Calculated properties

crystal, space group, case, functional, result
Al3AgTi2, No. 166, -, GGA-PBEsol, density of states N(E) averaged over approximately E_F ± 0.4 eV 0.881 states/eV per atom; spin polarization around the Fermi energy -1.22 %; largest local magnetic moment (spin contribution) 0.061 μB
Mo17SrC18, No. 160, -, r2SCAN meta-GGA, density of states N(E) averaged over approximately E_F ± 0.4 eV 0.376 states/eV per atom
NbTa5Hf2C8, No. 160, -, r2SCAN meta-GGA, density of states N(E) averaged over approximately E_F ± 0.4 eV 0.270 states/eV per atom
Mg3CuAl3Ge2, P31m, "Sb substituting for Ge, 1 in 6", HSE06 hybrid DFT, density of states N(E) averaged over approximately E_F ± 0.4 eV 0.234 states/eV per atom